PET-OMat-S+D3(BJ) (machine-learned potential) gives Zn4As3P5 (space group P1) a Hill-averaged shear modulus G$_{H}$ of 39.58 GPa, a Hill-averaged Young's modulus of 99.30 GPa, a Voigt-Reuss-Hill Poisson ratio ν$_{VRH}$ of 0.255, a longitudinal acoustic velocity (polycrystalline average) of 5.317 km/s, a transverse elastic wave velocity in the polycrystal of 3.051 km/s and a Debye temperature derived from elastic moduli of 366.5 K.